First-principles data

HSE06-D3(BJ)//r²SCAN+rVV10 predicts that the reaction Mg-O-H* + Hf(NMe2)4 → Mg-O-Hf(NMe2)3* + HNMe2 (next cycle's ligand exchange; following O-H* + MgCp2 → O-Mg(C5H5)* + CpH and then O-Mg(C5H5)* + H2O → O-Mg(OH)* + CpH; the grafted Mg is bonded to two O and one OH of the surface) on OH-terminated α-cristobalite SiO2(101), 4.9 single SiOH/nm² (slab model with a 1.63 nm² lateral cell) (remark: not checked against measurements; the reference surface relaxed to a lower form) has a reaction energy (from the separated reactants to the separated products) of -1.14 eV, a reaction energy (from the separated reactants to the adsorbed products, before desorption) of -2.33 eV and a desorption energy of the gaseous product of 1.19 eV.

B2GP-PLYP-D3(BJ)//ωB97X-D3(BJ) gives the gas-phase ion-pair formation e⁻ + GeCl2(NMe3) → GeCl(NMe3)⁺ + Cl⁻ + e⁻ (remark: not checked against measurements) a thermochemical threshold energy at 0 K of 6.56 eV.

CCSD(T)//ωB97X-D3(BJ) predicts that the gas-phase dissociation RhCl(CO)2 → RhCl(CO) + CO (remark: not checked against measurements; a ground state's spin is unsure) has a bond dissociation energy at 0 K of 1.94 eV.

rev-vdW-DF2 gives the band of the skeletal bend at N bonded to two C, Hf and Ru (the lower in wavenumber of 2 such; one mode per cell) at the reacting site after the step Hf(NMe2)4 → Hf(NMe2)3* + NMe2* on bare (0001)-oriented Ru (computational cell 1.0 nm² in area) (remark: such values missed their lab check in r2SCAN+rVV10; the product may have lower forms) a harmonic wavenumber of 410 cm-1.

r²SCAN predicts that normal O site near the interface of an amorphous HfO2 film on amorphous In3GaZn2O8 (1.7 Å into the amorphous In3GaZn2O8 from interface 1, total charge +1, reaction: O-H → H on another O, sought towards the channel's middle) (remark: one path at one site in one model; the products have a lower arrangement; not checked against measurements) has a reverse barrier of 0.43 eV and a reaction energy (final less initial state) of 0.36 eV.

B2GP-PLYP-D3(BJ)//ωB97X-D3(BJ) predicts that the dissociative (e,2e) reaction of gas-phase BCl2(OH) leading to neutral BCl(OH) and the Cl⁺ ion (remark: not checked against measurements) has a thermochemical threshold energy at 0 K of 17.95 eV.

GGA-PBEsol predicts that rutile TiO2 with 4 Ta for Ti and 1 Ti vacancy in 12 formula units (lowest arrangement found, stress-free, space group P1, the ideal rutile cell's axes a ≤ b) (remark: the same calculation in PBEsol on the r2SCAN+rVV10 structure missed its lab check; the rutile cell can't hold a distortion that may lower it) has an optical permittivity along a of 6.44, an optical permittivity along b of 6.46 and an optical permittivity along c of 6.86.

r²SCAN-D4//ωB97X-D3(BJ) gives the gas-phase dissociative electron attachment e⁻ + CH2FCHF2 → CHF2CH2 + F⁻ (parent molecule: 1,1,2-trifluoroethane) (remark: not checked against measurements) a thermochemical threshold energy at 0 K of 1.27 eV.

B2GP-PLYP-D3(BJ)//ωB97X-D3(BJ) gives gaseous CoCp(N2) (name: (cyclopentadienyl)(dinitrogen)cobalt) a vertical ionization energy of 7.49 eV.

transition-state theory on ωB97M(2)//PBE0-D3(BJ) predicts that the gas-phase reaction AsEt3 + HF → AsEt2F + C2H6 (remark: not checked against measurements; the barrier from the reactants' complex may be much higher) has a log10 of the rate per molecule in s⁻¹ under 100 Pa of the co-reactant (200 °C) of -19.8, a log10 of the rate per molecule in s⁻¹ under 100 Pa of the co-reactant (300 °C) of -15.8 and a log10 of the rate per molecule in s⁻¹ under 100 Pa of the co-reactant (400 °C) of -13.0.

harmonic transition-state theory on RPBE//rev-vdW-DF2 gives the reaction Ir(EtCp)(cod)* → Ir(cod)* + (EtCp)* on Si-terminated IrSi(011) (axes b < a < c) (cod: 1,5-cyclooctadiene) (remark: the barrier may be far too high, as the path may not begin at the reactant's lowest pose; DFT didn't follow the whole path) a log10 of the backward rate constant in s⁻¹ (300 °C, per site at unit coverages) of -16.9 and a log10 of the reaction probability per collision from the gas (300 °C) of -24.9.

HSE06 on r²SCAN+rVV10 geometries gives rock salt GaN with Mg on 16.7% of the cation sites and Zr on 16.7% of the cation sites (stress-free, one quasi-random Ga32Mg8Zr8N48 cell) (remark: not checked against measurements) a highest filled level relative to the wurtzite phase's (aligned at the anions) of -0.03 eV and a lowest empty level relative to the wurtzite phase's (aligned at the anions) of 0.14 eV.

HSE predicts that interstitial N in wurtzite CdSe [P6_3mc] (remark: a lower state may be missing; this method missed its lab check on levels) has a zero phonon line (hole capture at charge 0) of 0.90 eV, a relaxation energy (hole capture at charge 0) of 0.59 eV, a mean phonon energy (hole capture at charge 0) of 44 meV and a classical barrier to nonradiative capture (hole capture at charge 0) of 0.04 eV.

ωB97X-D3(BJ) gives the gas-phase protolysis Pt(CH3)2(cod) + HCOOH → Pt(HCOO)(CH3)(cod) + CH4 (cod: 1,5-cyclooctadiene) a reaction entropy at 298 K and 1 bar of -27.9 J/(mol K) and a zero-point contribution to the reaction enthalpy of -2.9 kJ/mol.

scalar-relativistic CCSD(T) predicts that a pair of neutral In atoms in vacuum (lowest-lying state found, measured from the free-atom dissociation limit) (remark: not checked against measurements) has an interaction energy (1.5 Å apart) of 31.82 eV, an interaction energy (1.6 Å apart) of 20.70 eV, an interaction energy (1.8 Å apart) of 8.556 eV, an interaction energy (2 Å apart) of 3.094 eV, an interaction energy (2.2 Å apart) of 0.594 eV and an interaction energy (2.4 Å apart) of -0.508 eV.

PBE0-D3(BJ)/SMD//B3LYP-D4 gives the silicon nitride wet-etch step in which aqueous H3O⁺ breaks the Si-N bond of the model cluster Si(NH2)2F-NH2 by acid hydrolysis (3 additional explicit water molecules, 1 M etchant, associative mechanism) (remark: this method missed its lab check) a Gibbs energy of the fifth intermediate relative to the separated reactants (adduct, 25 °C) of -49.7 kJ/mol, a Gibbs energy of the fifth transition state relative to the separated reactants (3 H transfers, 25 °C) of -45.8 kJ/mol, a Gibbs energy of the sixth intermediate relative to the separated reactants (adduct, 25 °C) of -122.0 kJ/mol, a Gibbs energy of the sixth transition state relative to the separated reactants (Si-N breaks, 25 °C) of -83.0 kJ/mol and a Gibbs energy of the product complex relative to the separated reactants (25 °C) of -125.4 kJ/mol.

r²SCAN+rVV10 predicts that Gd–Si co-doped polar o-phase Hf0.5Zr0.5O2 (Pca2_1) with Gd on 6.25% and Si on 3.12% of cation sites, compensated by vacancies on 1.56% of O sites (zero external stress, single Zr15Hf14Gd2SiO63 SQS cell, concerted ferroelectric switching by O migration across the cation layers via Pbcm) has a mean travel of the anions relative to the cations of 0.758 Å and an effective charge of an anion over its travel of -2.02 e.

HSE06 on r²SCAN geometries predicts that a Zn atom (bonded to 4 O at 1.95 to 2.02 Å) in indium zinc oxide (amorphous, 1 In per 1 Zn) (defect-free, melt-quenched sample 2) (remark: such values missed their lab check; a learned potential made the glass; the sign means little, as η is near 1) has a quadrupole coupling C_Q of ⁶⁷Zn of -15.0 MHz.

transition-state theory on r²SCAN+rVV10 predicts that tetrakis(dimethylamido)hafnium adsorbed on a full inhibitor layer of trimethoxy(propyl)silane (bound by Si(nPr)(OMe)3 + H* → SiC5H13O2* + CH4O; 2.3 per nm²) on monoclinic ZrO2(-111), hydroxylated (4.5 bridging OH per nm²) (1.33 nm² periodic slab, gas held at 10 Pa) (remark: not checked against measurements; with estimated vibrations) has a log10 of the equilibrium fractional coverage by the intact molecule, ignoring reactions (250 °C) of -9.6.

LAK on r²SCAN geometries predicts that a Ga atom (neighbours O at 1.81, 1.82 and 1.87 Å; nearest metal Ga at 2.80 Å; 1.83 Å from the defect) with the most spin in its sphere at an O vacancy holding one H (charge 0; as H on metal; the missing O was bonded to 2 Ga and 1 Zn; nearest metals Ga at 1.7 Å, Ga at 1.8 Å, Zn at 2.4 Å, Ga at 2.9 Å and Ga at 3.1 Å) in gallium zinc oxide (amorphous, 5 Ga per 1 Zn) (remark: a learned potential made the glass; this form is never the stable one in HSE06) has a net s spin on the atom (in its PAW sphere) of 0.061 electrons, a net p spin on the atom (in its PAW sphere) of 0.102 electrons and a net d spin on the atom (in its PAW sphere) of 0.013 electrons.

B3LYP-D4/C-PCM with 12 explicit outer waters predicts that the [Pd(C2H4NO2)(H2O)2]⁺ cation in water (square planar, singlet, ligand bound by 1 amine N and 1 carboxyl O; ligand, in any protonation state: glycinate) has a mean bond length from Pd to the ligand's carboxyl O of 1.986 Å, a mean bond length from Pd to the ligand's amine N of 2.019 Å, a mean bond length from Pd to water of 2.071 Å, a number of hydrogen bonds donated to the outer waters of 5 and a number of hydrogen bonds accepted from the outer waters of 3.

ωB97M-V//PBE0-D3(BJ) gives the gas-phase reaction SiCl3(OSiH3) → SiCl3 + OSiH3 (remark: not checked against measurements) a bond dissociation enthalpy at 298 K of 561.6 kJ/mol, a Gibbs energy of reaction at 298 K and 1 bar of 512 kJ/mol, a Gibbs energy of reaction at 500 K and 1 bar of 475 kJ/mol and a Gibbs energy of reaction at 700 K and 1 bar of 439 kJ/mol.

r²SCAN-D4//ωB97X-D3(BJ) predicts that the gas-phase dissociative electron attachment e⁻ + RuCp(CO) → RuCp⁻ + CO (remark: not checked against measurements; a ground state's spin is unsure) has a thermochemical threshold energy at 0 K of 2.10 eV.

r²SCAN-D4//ωB97X-D3(BJ) gives the dissociative (e,2e) reaction of gas-phase WCl3Br leading to neutral WCl3 and the Br⁺ ion (remark: not checked against measurements) a thermochemical threshold energy at 0 K of 15.24 eV.